First-principles data

Task: estimate the HSE06 on r2SCAN geometries result for a Zn atom (bonded to 4 O; 3.69 Å from the defect) at an O vacancy (charge 0; the missing O was bonded to 1 In and 2 Zn; nearest metals In at 1.2 Å, Zn at 1.8 Å, Zn at 1.8 Å, In at 3.4 Å and Zn at 3.5 Å) in amorphous indium zinc oxide with an atomic In:Zn ratio of 1:1 (remark: such values missed their lab check; a learned potential made the glass).
Answer: C_Q(⁶⁷Zn) 17.7 MHz

Task: estimate the HSE06 result for an N vacancy with 2 H atoms added near the interface between Si3N4 and the polar faces of GaN (5.1 Å inside the a-Si3N4 layer, measured from interface 1 with the Ga-face (0001) of GaN) (remark: one site in one model; includes a wider rearrangement of the stack; its rebonding leaves an atom further out short of a bond; the passivant doesn't stay bonded at the defect; not checked against measurements).
Answer: binding energy (positive if bound) relative to 2 separate atoms of interstitial H 1.8 Å into the amorphous Si3N4 (Fermi level at the VBM of GaN) -4.90 eV

Q: What does RPBE give for a Ge dangling bond (backed by two O and one Ge) near the interface of GeO2 on Ge(001) (model 2) (1.1 Å into the amorphous GeO2 from interface 1, total charge 0, reaction: Ge-H + H2O → Ge-OH + H2) (remark: one path at one site in one model; an end point may not be fully relaxed; not checked against measurements)?
A: The initial-state energy relative to the isolated neutral passivated site and gas-phase H2O is 0.55 eV, the transition-state energy relative to the isolated neutral passivated site and gas-phase H2O is 2.20 eV and the relative energy of the final state (zero = neutral passivated site alone + H2O gas) is 0.95 eV.

Task: estimate the HSE06 result for a regular N atom (as a self-trapping site) near the interface of SiO2 on Si3N4 (a-Si3N4 side, 6.2 Å from interface 2, site with 3 Si nearest neighbors) (remark: one site in one model; one charge is only metastable; the glass itself may hold the carrier; the carrier is trapped on other atoms nearby; this method missed its lab check).
Answer: trap energy E_T − E_V for the +1/0 transition, with respect to the a-Si3N4 valence band -0.03 eV, E_c − E(+1/0), amorphous Si3N4 4.48 eV, trap energy E_T − E_V for the +1/0 transition, with respect to the a-SiO2 valence band 2.31 eV and E_c − E(+1/0), amorphous SiO2 5.17 eV

Task: estimate the r2SCAN ΔSCF on r2SCAN+rVV10 geometries result for a surface O atom (bonded to Zn, and to Si of the adsorbate; accepting an H bond from O; 0.7 Å above the adsorbate-free surface's top heavy atom) beside reacted SiHMe3 (split into C3H9Si (on O) and H (on Zn)) on hydroxylated wz-ZnO(0001) (5.6 μ-OH nm⁻²) (areal coverage of 0.92 per square nanometer) (remark: its lab check passed, but had no case like this; the slab has an unscreened polarization field; the slab's own field lowers the top's lines by roughly 0.2 eV against the substrate's; other products may be lower).
Answer: O 1s core ionization energy (relative to the vacuum level of the surface with no adsorbate, calibrated using one experimental peak) 533.26 eV, O 1s BE shift from the substrate signal -0.01 eV and ΔBE_initial(O 1s) vs. substrate peak -0.80 eV

Task: estimate the r²SCAN result for a defect pair of a Ga vacancy defect and a Mg substitutional on Ga in wurtzite GaN (P6_3mc) (total spin moment of 0 μB in the 0 charge state and 1 μB in the -1 charge state, with a metastable structure in the -1 charge state) (remark: the spin is unsure; a lower electronic state was found; such energies were too low in their lab check).
Answer: E_em^vert (e⁻ capture, initial q = 0) 0.18 eV, Franck-Condon photoionization energy for electron release from charge -1 1.91 eV, vertical transition energy for radiative hole capture, initial charge state -1 0.46 eV and Franck-Condon photoionization energy for hole release from charge 0 2.18 eV

Task: estimate the ωB97M-V//r2SCAN+rVV10 result for hexafluoroacetylacetone (enol) adsorbed on hydroxylated bixbyite In2O3(111), with 3.4 bridging OH per nm² (undissociated, 0.56 molecules/nm²) (remark: not checked against measurements; at best metastable, as a reacted form is lower in r2SCAN+rVV10).
Answer: ΔE_ads (negative means binding) -1.77 eV

Q: What does r2SCAN with HSE06 band edges give for a Mo substitutional on Zn in magnesium zinc oxide MgZnO2 (Pmc2_1) (alloy with an ordered atomic arrangement) (remark: a further charge may be stable)?
A: The max. stable charge state q is 4 e and the lowest stable charge state is 1 e.

Task: estimate the RPBE//rev-vdW-DF2 result for H transfer to the surface (AlH(CH3)2* → Al(CH3)2* + H*) on the Al-terminated Al3Ta(110) slab with a preadsorbed Cl layer of 8.6 atoms nm⁻² (slab cell with a surface area of 1.4 nm²) (remark: the layer has a lower arrangement that the search missed; the surface itself rearranges; counts from the reactant's rearranged layer; may include a further rebuilding of the surface; the barrier may be too low, as DFT didn't follow the whole path).
Answer: apparent activation energy relative to the gas-phase reactant 0.42 eV

Task: estimate the HSE06 ΔSCF on r2SCAN+rVV10 geometries result for a Si atom (in C3H9Si; bonded to 3 C, and to F of the surface) of reacted SiMe3Cl (split into C3H9Si (on F) and Cl (on Ga)) on fluorinated β-Ga2O3(010) with 2.9 terminal F/nm² and 8.7 bridging F/nm² (areal coverage of 0.73 per square nanometer) (remark: not checked against measurements; the surface is metastable, as it has a lower form; other products may be lower).
Answer: shift of the silicon 2p3/2 binding energy from that of silicon bonded to 3 C and one Cl in trimethylsilyl chloride vapour 0.61 eV

Task: estimate the ωB97M-V/SMD//B3LYP-D4 with 12 explicit outer waters result for [Pt(OH)4(H2O)2](aq) + CH3N5(aq) = [Pt(CH3N5)(OH)4(H2O)](aq) + H2O (ligand, in any protonation state: 5-aminotetrazolate) (remark: not checked against measurements, and ωB97M-V/SMD's mean absolute error on binding constants is 2.5 log units).
Answer: log K value for the reaction at 25 °C 7.0 and standard reaction free energy ΔG° at 25 °C -39.9 kJ/mol

Q: What does PBEsol on rescaled r2SCAN geometries give for a free-standing (111) nanofilm (thickness 0.49 nm) of intermetallic ScAl (Pm-3m) (atomic layers: 5, termination: Al on both faces) (remark: not checked against measurements; partly reconstructed from the ideal cut)?
A: The formation energy per atom relative to the bulk compound at 0 K (chemical potential of excess atoms taken from aluminum metal) is 0.813 eV per atom and the nominal-area surface energy γ (0 K, excess atoms at the chemical potential of bulk Al metal) is 1.68 J/m^2.

Task: estimate the TASK on r2SCAN+rVV10 geometries result for W-site-doped 2H-WS2 (P63/mmc) with an atomic ratio Zr/(W + Zr) of 4.17% (7.7×10²⁰ cm⁻³) (layered bulk crystal, periodic neutral dopants, pristine r2SCAN+rVV10 cell, no SOC) (remark: not checked against measurements; its carriers just fill a band of the ordered array, and might be free in a random alloy).
Answer: dopant-induced shift of the lowest CBM sublevel -0.041 eV, fraction of conduction-band-edge spectral weight in the lowest of the split levels 19 %, doping-induced shift of the second-lowest level of the split conduction band edge 0.028 eV, spectral weight of the second-lowest CBM-derived level 35 %, energy shift due to doping of the third-lowest-lying level of the split conduction band bottom 0.086 eV and spectral weight of the third-lowest level of the split bottom of the conduction band 39 %

Q: What does HISS + one-dimensional multiphonon theory with HSE06 coupling give for a defect pair of the H interstitial and a Be substitutional on Al in 2H-AlN (spin magnetic moments of 1 and 0 μB in charge states -1 and -2, respectively) (remark: one charge is never the lowest (negative U); the pair isn't bound at some charges; such values missed their lab check badly, and real capture can be far faster)?
A: The direct MPE electron capture cross section at 300 K (initial charge -1) is 3.9e-19 cm².

Task: estimate the PW6B95-D3(BJ)//ωB97X-D3(BJ) result for the pre-reactive complex for gas-phase ligand exchange between HfH2I2 and AlH3 to form HfH3I and AlH2I (singlet state) (remark: not checked against measurements).
Answer: enthalpy change from the free reactants at 298 K -190.7 kJ/mol

Q: What does HSE06 + transition-state theory with a kT/h prefactor give for a near-interface Si-O bond in HfO2/SiO2 on Si(110) (1.0 Å into the amorphous SiO2 from interface 1, the upper (110) face of Si against SiO2, total charge 0, reaction: among the atoms of Si-O + HF, a step that breaks O-H and F-H and forms O-H, Si-F, O-Hf and Si-F) (remark: one path at one site in one model; a more direct path may be much lower; an end point may not be fully relaxed; not checked against measurements)?
A: The log10(k_f/s⁻¹) with zero-point energy correction at 125 °C is 2.0, the log10(k_f/s⁻¹) with zero-point energy correction at 400 °C is 6.7, the log10 of the ZPE-corrected reverse rate constant in s⁻¹ at 125 °C is 9.1 and the log10 of the ZPE-corrected reverse rate constant in s⁻¹ at 400 °C is 10.9.